Calculated properties

crystal; symmetry; system; functional; remark; result
surface reaction WHOCl3(ads) + H(ads) → WOCl3(ads) + H2(ads) on W(110); -; -; r2SCAN+rVV10//rev-vdW-DF2; "the same calculation in rev-vdW-DF2 missed its lab check; the barrier may be far too high, as the path may not begin at the reactant's lowest pose; only an estimate, as no saddle converged"; activation barrier from the separately adsorbed reactants 0.92 eV
stepped (0001) surface of 4H-SiC (bilayer step height), all other surface sites capped by H; -; "reaction SiH2Cl* + H* → SiH2* + HCl(g) (elimination from an adsorbed fragment; the group's Cl leaves with the other site's H, and its Si atom bonds to that site) at an atom of a step's edge and a top atom bonded to it (C-SiH2Cl and Si-H), cell cross-section 2.62 nm² parallel to the surface"; transition-state theory on ωB97M-V//r2SCAN+rVV10 with a CCSD(T) cluster correction; not checked against measurements; "log10 of the rate constant of crossing the barrier in s⁻¹ (from the start of the path, 1100 °C) 2.6; log10 of the rate constant of crossing the barrier in s⁻¹ (from the start of the path, 1350 °C) 4.4; log10 of the rate constant of crossing the barrier in s⁻¹ (from the start of the path, 1600 °C) 5.7"
diamond cubic Si; Fd-3m; Ge on Si's site next to N on Si's site, charge 0, spin 1/2, about C3v symmetry, nucleus: Si with 4 Si at 2.35 to 2.36 Å, 5.86 Å from the atom with the most spin, mean of 3 alike; HSE; "sensitive to the k-mesh; the isotropic part lacks core polarization"; "isotropic ²⁹Si hyperfine coupling a -19.3 MHz; axial ²⁹Si hyperfine coupling b (A∥ = a + 2b) -2.09 MHz"
gas-phase ligand-exchange reaction Pt(CH2CHCH2)2 + AlCl3 → Pt(CH2CHCH2)Cl + Al(CH2CHCH2)Cl2; -; -; transition-state theory with Eckart tunneling on PBE0-D3(BJ)//ωB97X-D3(BJ); "not checked against measurements; in ωB97M-V at 300 °C it's limited by the products' separation, so only an upper bound; overstated, as the saddle lies below the reactants"; "log10 of the rate constant in cm³ molecule⁻¹ s⁻¹ (100 °C, high-pressure limit) -23.1; log10 of the rate constant in cm³ molecule⁻¹ s⁻¹ (200 °C, high-pressure limit) -19.8; log10 of the rate constant in cm³ molecule⁻¹ s⁻¹ (300 °C, high-pressure limit) -17.7; log10 of the rate constant in cm³ molecule⁻¹ s⁻¹ (400 °C, high-pressure limit) -16.2"
amorphous multicomponent oxide with In, Ga and Zn cations in a mole ratio of 3:1:2; -; 96 O atoms, defect-free quenched configuration #3; HSE06 on r2SCAN geometries; "such values missed their lab check; a learned potential made the glass"; "mean size of the quadrupole coupling C_Q of ¹⁷O (over all) 3.36 MHz; mean size of the quadrupole coupling C_Q of ¹⁷O (over the 36 bonded to 3 metals) 4.76 MHz; mean size of the quadrupole coupling C_Q of ¹⁷O (over the 60 bonded to 4 metals) 2.52 MHz"
Ti(OiPr)4 adsorbed on bare NiSi(010), in the setting Pnma, whose b is the shortest axis; -; molecularly adsorbed at 0.44 per nm²; r2SCAN+rVV10; "partly dissociated, with a bond stretched by over 18%; the thin slab distorts; the surface is metastable, as it has a lower form"; "deformation energy of the surface 0.31 eV; deformation energy of the adsorbate 3.19 eV; interaction energy of the deformed adsorbate and surface -7.09 eV; nonlocal dispersion term of the adsorption energy -1.25 eV"
AlF/Rh(211); -; -; RPBE//rev-vdW-DF2; the same calculation in rev-vdW-DF2 missed its lab check on binding energies; "harmonic free energy of adsorption at 10 Pa (200 °C) -2.22 eV; harmonic free energy of adsorption at 10 Pa (300 °C) -1.99 eV; harmonic free energy of adsorption at 10 Pa (400 °C) -1.76 eV"
aqueous half-reaction [VOF4(OH)]²⁻ + H⁺ + e⁻ ⇌ [VOF4]²⁻ + H2O; -; -; ωB97M-V/C-PCM//B3LYP-D4 with no outer waters; the same calculation in ωB97M-V/SMD missed its lab check; standard reduction potential vs SHE 1.52 V